Simulation summary

| Compound | Symmetry | System | Theory | Remark | Result |
|---|---|---|---|---|---|
| rhombohedral In4NPAs2 | R3m | - | LDA | doubtful: it includes the strain energy of another functional's geometry | energy of formation -0.09 eV/atom |
| TiPBr | - | atomically thin sheet, -3% uniaxial strain in its plane, at right angles to a shortest lattice vector | PBEsol | - | transverse strain in the plane 0.327 % |
| BiInSe3 | - | sheet, +0.75% biaxial strain in its plane | MACE-MPA-0 (machine-learned potential) | - | lowest optical phonon at the zone centre (negative if imaginary) 15.50 cm⁻¹ |
| orthorhombic WMo2Si6 | C222 | -2.4% uniaxial strain along [001] | TPSS | - | volume 13.2 Å³/atom |
| NiCu5 | C2/m | -1.5% biaxial strain in the (001) plane | EAM (force field) | - | volume 11.5 Å³/atom |
| monoclinic Ta4WTi2C7 | Cm | - | PET-OMAD-S (machine-learned potential) | - | lowest optical phonon at the zone centre (negative if imaginary) 81.38 cm⁻¹ |
| tetragonal FeN (iron mononitride) | I4/mmm | - | PBE | - | net moment 0.00 μB/atom |
| orthorhombic ordered CdS0.5Se0.25Te0.25 | Pmm2 | at 4.5 GPa | rev-vdW-DF2 | - | lattice constant a 3.778 Å; lattice constant b 3.916 Å; lattice constant c 12.05 Å; density 6.706 g/cm³; mean distance to the nearest neighbour 2.671 Å; shortest distance from Se to its first shell of neighbours 2.742 Å |
| rhombohedral Sr3Eu2Ga9 | R-3m | - | PBE+U | - | net moment 0.00 μB/atom |
| rhombohedral ZnFe2HfO6 | R3 | +2.25% shear strain between [0001] and [11-20] | PBE | - | net moment 0.00 μB/atom |
| C15 HfZn2 | - | - | MACE-MPA-0 (machine-learned potential) | - | shear modulus (Hill average) 59.39 GPa; Young's modulus (Hill average) 150.2 GPa; elastic constant C11 191.0 GPa; elastic constant C12 63.66 GPa; elastic constant C44 56.70 GPa; Poisson's ratio (Hill average) 0.264 |
| rhombohedral Zr2Te3 | R-3 | +1.5% uniaxial strain along [0001], other dimensions held | PBEsol | - | density of states within about 0.2 eV of the Fermi level 0.483 states/eV per atom; energy relative to the unstrained cell 1.358 meV/atom; uniaxial stress, positive in tension 1.307 GPa |
| monoclinic ordered Ge0.75Si0.25 | Cm | - | GFN1-xTB (tight binding) | - | calculated band gap 0.24 eV |
| orthorhombic NaLaZr2O6 | Imm2 | +2% uniaxial strain along [010], other dimensions held | PBEsol | - | mean distance to the nearest neighbour 2.151 Å; shortest distance from Zr to its first shell of neighbours 2.076 Å; longest distance from Zr to its first shell of neighbours 2.165 Å |
| B1 zirconium mononitride | - | - | PBEsol | - | density of states at the Fermi level 0.333 states/eV per atom; mean Fermi velocity 10.30 10⁵ m/s |
| Nb2CrFe | P4/mmm | - | TPSS | - | net moment 0.09 μB/atom |
| GeSe (germanium monoselenide) | - | atomically thin sheet, +0.5% biaxial strain in its plane | LDA | doubtful | electron affinity 3.71 eV |
| La2MoN2O2 | P-6m2 | at 10 GPa | PBE | doubtful | spin polarisation near the Fermi level -27.82 % |
| monoclinic ordered Ge0.75Sn0.25 | P21/m | -0.8% biaxial strain in the (001) plane | LDA | - | density of states within about 0.2 eV of the Fermi level 0.106 states/eV per atom; energy relative to the unstrained cell 1.336 meV/atom; mean in-plane stress, positive in tension -1.095 GPa |
| simple cubic tin | - | - | PBE | - | mean distance to the nearest neighbour 3.081 Å; lattice constant a 3.081 Å; mean distance from the Sn site to its 3 nearest neighbours 3.081 Å |
| hexagonal SrGa2 (strontium digallide) | P6/mmm | -4.5% uniaxial strain along [1-100], other dimensions held | optB88-vdW | doubtful | energy relative to the unstrained cell 20.40 meV/atom |
| trigonal Ti3Ta5C4 | P3m1 | -1.5% uniaxial strain along [0001] | PBE | - | volume 13.4 Å³/atom |
| tetragonal Sr2ZrSnO6 | P4mm | - | mBJ | - | calculated smallest direct gap 4.596 eV |
| hexagonal TiN (titanium mononitride) | P63/mmc | - | PBEsol | - | density of states within about 0.2 eV of the Fermi level 0.559 states/eV per atom |